CuInSn in R-3m, neutral H interstitial, 24-atom cell, from the pure elements; OFR2 (remark: doubtful: it includes the strain energy of another functional's geometry); defect formation energy: 0.77 eV
PtCu2 in P-3m1, (11-20) surface, 8.0 Å film; HSE12s; calculated band gap: 0.00 eV
Hf2Se3 in R-3; r²SCAN; density of states within about 0.4 eV of the Fermi level: 0.387 states/eV per atom
ordered PtS1.5Se0.5 in Cm, sheet, 1-layer slab; HSE06+D3; calculated smallest direct gap: 2.618 eV
Ba2CuH6 in I4/mmm; HSE06; calculated band gap: 0.00 eV
Ta2NiAl3 in P6_3/mmc, (10-10) slab, film thickness 13.2 Å; r²SCAN; surface energy: 2.38 J/m2
Au3GeSb in P-1; PBEsol; density of states within about 0.2 eV of the Fermi level: 0.342 states/eV per atom
HfW2MoSi8 in Fmmm, Si-site As (next to 1 Mo, 5 Si and 4 W), on 1 of 16 sublattice sites; LDA; density of states within about 0.4 eV of the Fermi level: 0.279 states/eV per atom
HfTiN in P3m1, (11-20) surface, 15.5 Å film; SOGGA; work function: 3.15 eV
TiV2Cr in P4/mmm, (110) slab, film thickness 6.2 Å; r²SCAN; work function: 4.69 eV
AcHO2 in P21/m, (010) surface, 12.2 Å film; HSE06; calculated smallest direct gap: 3.929 eV
CsLaPbF6 in P3, neutral native La interstitial, calculated in a cell of 27 atoms; r²SCAN+rVV10 (remark: doubtful); net spin moment of the cell: 0.333 μB; largest spin moment on one atom: 0.060 μB
Fe2Co2Ge in R-3m, (0001) slab, film thickness 4.1 Å; PBEsol; surface energy: 2.75 J/m2
Tl2ZrF6 in P-3m1, (10-10) slab, film thickness 10.5 Å; GW (G0W0@PBEsol) (remark: doubtful); calculated band gap: 8.36 eV
Pb4STeSe2 in P4/mmm; GFN1-xTB (tight binding); volume: 26.4 Å³/atom
Sc5GaTe4 in I4/m, (110) slab, film thickness 12.9 Å; LDA (remark: doubtful); work function: 3.52 eV